Computed values

Calculations on a vacancy of O next to interstitial H in ZrSiO4 (space group I41/amd) (in its lowest form at each charge) with DD-r2SCAN (remark: not checked against measurements) yield an Ω_rel for q = -2 with E_F at the valence-band maximum of 2.6 Å3 and a charge-state -2 relaxation volume, Fermi level pinned to the conduction band edge of -6.0 Å3.
Calculations on a Hf atom (in C6H18HfMgN3O; bonded to O and 3 N) of the adsorbed product of the step Mg-O-H* + Hf(NMe2)4 → Mg-O-Hf(NMe2)3* + HNMe2 (earlier: MgCp2 binds at O-H and loses Cp as CpH, then H2O replaces the grafted group's Cp with OH, releasing CpH) on hydroxylated α-cristobalite SiO2(101) (single silanols, 4.9 OH/nm²) (coverage 0.61 per nm²) with r2SCAN on r2SCAN+rVV10 geometries (remark: the product may have lower forms) yield a Hf Bader charge (ground state) of 2.33 e, a q_Bader(Hf) with the core hole (hole charge included) of 2.36 e and an adsorbate Bader electron gain in the core-hole state (overstates charge transfer) of 0.07.
Calculations on AlN (wurtzite), Y content 33.3% of cation sites (stress-free, one quasi-random Al32Y16N48 cell) with r2SCAN+rVV10 (remark: this method missed its lab check) yield an ε_xx^∞ (x ⊥ c) of 5.18 and an electronic dielectric constant along [0001] of 5.25.
With TASK, we obtain for an O vacancy with added N near the interface of amorphous Al2O3 on amorphous InGaZn4O7 (0.4 Å into the amorphous Al2O3 from interface 2) (remark: one site in one model; shallow levels aren't counted) an energetically favored charge state with the Fermi level at the top of the valence band of amorphous InGaZn4O7 of 1 e and a thermodynamically stable charge state for E_F at the a-InGaZn4O7 CBM of -1 e.
With r2SCAN, we obtain for a freestanding 0.84-nm-thick (001)-oriented thin film of NiSi (nickel silicide) (space group Pnma, no. 62) (12 atomic layers, both faces Si-terminated and cut 0.59 Å above the next Ni layer, with 5.9 N atoms/nm² adsorbed in an ordered layer on the top face) a DOS at E_F per conductor atom of 0.450 states/(eV atom).
With r2SCAN+rVV10//rev-vdW-DF2, we obtain for MoF(ads) on C-precovered Mo(110) with an C areal density of 10.7 × 10^14 cm⁻² (1.12 nm² cell) (remark: the same calculation in rev-vdW-DF2 missed its lab check on clean surfaces; the surface itself rearranges; the layer rearranges into a lower form than its reference; the layer has a lower arrangement that the search missed; may include a further rebuilding of the surface) a formation energy E_f with respect to solid molybdenum and gaseous HF and H2 of -2.02 eV and a change in E_ads with respect to the pristine surface (positive = less strongly bound) of -1.60 eV.
With r2SCAN ΔSCF on r2SCAN+rVV10 geometries, we obtain for an N atom (bonded to 2 C and Ti; one of 3 alike) of intact adsorbed Ti(NMe2)4 on non-crystalline Si3N4 functionalized with NH2 at 4.3 groups/nm² and NH at 4.3 groups/nm² (coverage 0.86 per nm²) (remark: not checked against measurements; one small patch, and a learned potential made the glass; the surface is metastable, as it has a lower form; partly dissociated, with a bond stretched by over 18%; a bond of the surface opens) a N 1s BE shift (ref. N bonded to 2 C and Ti in TDMAT gas) of -0.46 eV, an initial-state part of the N 1s shift (relative to N bonded to 2 C and Ti in gaseous Ti(NMe2)4) of 0.48 eV and a final-state (screening) part of the N 1s shift (relative to N bonded to 2 C and Ti in gaseous Ti(NMe2)4) of -0.94 eV.
Calculations on a vacuum-separated Hf0.5Zr0.5O2 (100) slab containing 6 cation layers and constructed from the monoclinic structure (space group P21/c) (Hf and Zr in alternate planes, 1×2 cell, bare) with r2SCAN+rVV10 (remark: not checked against measurements) yield an effective coordination number (ECoN) of cation layer 1, counted from the surface (average of the two surfaces) of 5.2, an effective coordination number (ECoN) of cation layer 2, counted from the surface (average of the two surfaces) of 6.7 and an effective coordination number (ECoN) of cation layer 3, counted from the surface (average of the two surfaces) of 6.8.
With transition-state theory with Eckart tunneling on PW6B95-D3(BJ)//ωB97X-D3(BJ), we obtain for the gas-phase ligand exchange Ir(EtCp)(chd) + AlCl3 → Ir(chd)Cl + Al(EtCp)Cl2 (chd: 1,3-cyclohexadiene) (remark: not checked against measurements; in ωB97M-V at 300 °C it's limited by the products' separation, so only an upper bound) a log10 of the high-pressure-limit rate constant (cm³ molecule⁻¹ s⁻¹) at 100 °C of -27.8, a log10 of the high-pressure-limit rate constant (cm³ molecule⁻¹ s⁻¹) at 200 °C of -23.7, a log10 of the high-pressure-limit rate constant (cm³ molecule⁻¹ s⁻¹) at 300 °C of -20.9 and a log10 of the high-pressure-limit rate constant (cm³ molecule⁻¹ s⁻¹) at 400 °C of -19.0.
With r2SCAN+rVV10, we obtain for Ca and Si co-doped wurtzite GaN (8.33% and 8.33% of cation sites, respectively) ((0001) film at +2% biaxial strain, one quasi-random Ga40Ca4Si4N48 cell) (remark: not checked against measurements) a c-axis longitudinal speed of sound under open-circuit conditions of 7.67 km/s.
Calculations on a surface Y atom (bonded to 5 O; 1.4 Å below the adsorbate-free surface's top heavy atom) beside the adsorbed product of the step O-H* + HfCl4 → O-HfCl3* + HCl on hydroxylated (111) surface of bixbyite-type Y2O3 with a bridging OH coverage of 3.1 nm⁻² (coverage 0.52 per nm²) with HSE06 ΔSCF on r2SCAN+rVV10 geometries (remark: its lab check passed, but had no case like this; its calibration, in a metal, may not carry over; the product may have lower forms; less sure for a transition metal in a compound) yield an Y 3d5/2 core-electron binding energy (CEBE) from the adsorbate-free substrate's vacuum level on a scale anchored to one measured line of 160.39 eV.
With B2GP-PLYP-D3(BJ)//ωB97X-D3(BJ), we obtain for the gas-phase dissociative electron attachment e⁻ + AlCl3 → AlCl2 + Cl⁻ (remark: not checked against measurements) a 0 K thermochemical threshold energy of 1.37 eV.